Calculations on AlIrO₃ (space group Pc) with r2SCAN (remark: the magnetic order is undecided) yield a magnetization M of 0.01 Bohr magnetons per atom.